Computed values

When Sr2(O2)F2 in C2/m is calculated with r²SCAN, the volume is 15.5 A^3/atom. When Al₂Si₂O₇ in #15 is calculated with r²SCAN, the volume is 10.5 A^3/atom. When Hf2NbAl in Cmcm is calculated with r²SCAN, the density is 10.26 g/cc, the signed distance to the hull of all other phases (positive above) is 25 meV per atom, the E_coh is 5.93 eV/atom and the total density of states (TDOS) at E_F is 0.67 per eV per atom. When V₂NiTe₂O₁₀ in #2 is calculated with r2SCAN+U, the ΔH_f is -1.74 eV/atom. When CsSnSeS2 in P-1 is calculated with G0W0 with spin-orbit coupling, the calculated band gap is 2.90 eV. When AlMnZr in #38 is calculated with r²SCAN, the volume is 17.3 A^3/atom. When NdOsI in P-3m1 is calculated with vdW-DF-cx (remark: 4f levels left out), the calculated band gap is 0.00 eV. We ran r²SCAN on the (303̄2) face of SnCoZr in #189 and found that its E_surf is 1.58 J/m².